Computed values

InGaZnO4 with an amorphous structure, Ga atom (with a share of the trapped electrons; neighbours O at 1.86, 1.90 and 1.94 Å; nearest metal Ga at 2.46 Å; 5.19 Å from the defect) at an O vacancy holding one H (charge -1; as H on metal; the missing O was bonded to 2 In and 2 Zn; nearest metals In at 2.0 Å, Zn at 2.0 Å, In at 2.5 Å, Zn at 2.8 Å and Ga at 3.6 Å) | DFT (r2SCAN) (remark: not checked against measurements; a learned potential made the glass; it may ionize in a larger cell; metals trap two of the electrons, and in HSE06 such forms are almost never as stable as charge +1; without the cell's charged background, about 0.2 eV higher per unit of positive charge; with the core hole its sign may differ) | Ga 1s BE shift (initial state only) vs. mean Ga BE of the defect-free film -0.28 eV | initial-state ΔBE(Ga 1s) vs. the same atom without the defect -0.29 eV
Ga2O3 with an amorphous structure, Ga atom (bonded to 4 O and 1 H; to 4 O without the defect; 1.65 Å from the defect) at interstitial H (charge -1; as H on metal; nearest metals Ga at 1.6 Å, Ga at 1.7 Å, Ga at 2.5 Å, Ga at 2.6 Å and Ga at 3.2 Å) | DFT (r2SCAN) (remark: not checked against measurements; a learned potential made the glass; usually not the lowest form at this charge; without the cell's charged background, about 0.2 eV higher per unit of positive charge; with the core hole its sign may differ) | Ga 1s BE shift (initial state only) vs. mean Ga BE of the defect-free film -0.04 eV | initial-state ΔBE(Ga 1s) vs. the same atom without the defect -0.25 eV